First-principles data

formula & space group & case & functional & remark & result & measured \\
\hline
Pd3Ag5 & Cmmm & (221) surface & r2SCAN & - & E_surf 1.11 J/m^2 & - \\
orthorhombic PbCN₂(0 0 1) surface & Pnma & - & band alignment in G0W0 (on r2SCAN's bands) & - & ionisation energy of the most stable surface (G₀W₀) 5.57 eV; depth of the G0W0 quasiparticle conduction band edge below the vacuum level 2.62 eV & - \\
monoclinic Mo₃Gd₂O₁₂(0 2 1) surface & - & - & r2SCAN & perhaps lowered by a distortion & E_surf 0.57 J/m^2 & - \\
Sr3In2P4 & Pnnm & - & r2SCAN+rVV10 & - & magnetic moment 0.00 Bohr magnetons per atom & - \\
cubic VCsN₂ & Fd-3m & - & HSE06 & - & calculated band gap E_g 1.26 eV & - \\
orthorhombic Ti₃C₂N & Immm & - & r2SCAN & - & enthalpy of formation -1.32 eV atom⁻¹ & - \\
rhombohedral ScKS₂(10-17) surface & R-3m & - & r2SCAN+rVV10 & - & E_surf 0.60 J/m^2 & - \\
tetragonal ZrHf₇Ba₁₆O₃₂ & P4/mmm & - & PBE0 & - & calculated band gap E_g 5.59 eV & - \\
orthorhombic ZrAsS(0 1 0) surface & Immm & - & r2SCAN+rVV10 & - & E_surf 0.96 J/m^2 & - \\
triclinic SnNb₈Ta₇C₁₆ & P-1 & NM calculation & r2SCAN & - & mass density 10.64 g/cm³; cohesive energy per atom 7.75 eV atom⁻¹; D(E_F) 0.317 per eV per atom & - \\
orthorhombic AlZr₃N & Cmcm & - & r2SCAN & - & enthalpy of formation -1.10 eV atom⁻¹ & - \\
hexagonal Cu₇Pd₆ & P6₃/mmc & - & r2SCAN & - & magnetic moment 0.00 Bohr magnetons per atom & - \\
monoclinic MoY₂O₆ & C2/c & Coᵢ & the study of a defect (r2SCAN, against HSE06's band edges) & - & E_f(defect) at E_F = (E_V + E_C)/2 for the most favorable chemical potentials 0.35 eV; energy to form the interstitial from its elemental reservoir at a mid-gap Fermi level 0.35 eV & - \\
orthorhombic Mo₃In₂O₁₂ & Pbcn & Feᵢ & r2SCAN & - & Fe–host binding energy for a single guest atom -1.96 eV; ΔV on adding one Fe atom -30.7 Å3; change in total magnetization of the cell upon insertion of one Fe atom 4 Bohr magnetons & - \\
tetragonal ZnAgTi₄(0 0 1) surface & P4/mmm & - & r2SCAN & - & E_surf 1.45 J/m^2 & - \\
hexagonal ZnS(11-23) surface & P6₃mc & - & r2SCAN & perhaps lowered by a distortion & E_surf 0.72 J/m^2 & - \\
orthorhombic NiY₂Ge & Amm2 & - & r2SCAN & - & bulk modulus B 82 GPa & - \\
rhombohedral VIn₃O₆ & R-3 & - & r2SCAN+U & the magnetic order is undecided & magnetic moment 0.20 Bohr magnetons per atom & - \\
monoclinic Ta₂CuTe₄ & Pm & - & r2SCAN & - & mass density 8.99 g/cm³; formation energy with respect to competing phases 49 meV atom⁻¹; cohesive energy per atom 4.46 eV atom⁻¹; D(E_F) 0.42 per eV per atom & - \\
rhombohedral BiAs & R3m & - & r2SCAN+D4 & - & magnetic moment 0.00 Bohr magnetons per atom & - \\
tetragonal Be₂MoTa₂(2 1 1) surface & P4/mbm & - & r2SCAN & - & E_surf 3.15 J/m^2 & - \\
tetragonal MgTb₂ & I4/mmm & - & r2SCAN & - & atomic volume 29.3 Å^3/atom & - \\
CuAu-type GaInAs₂ & - & - & HSE06 & - & calculated minimum direct band gap 0.63 eV; calculated E_g (with SOC) 0.50 eV & Ga0.5In0.5As (alloy): band gap = 0.8 eV (polycrystal, 100 K, direct, n = 5e16 to 2.5e18 cm-3, photoconductivity); Ga0.5In0.5As (alloy, F-43m): band gap = 0.72 eV (polycrystal, 300 K, direct, n = 5e16 to 2.5e18 cm-3, photoconductivity) \\
Cr3Ir7 & C2/m & (001) surface & r2SCAN & - & E_surf 3.08 J/m^2 & - \\